First-principles data

[r2SCAN meta-GGA] V-phase Nb4Ni4Si7: V/N = 13.1 Å³/atom
[r2SCANh] Mg3ZnSe4 (space group P-43m): static dielectric constant κ = 7.2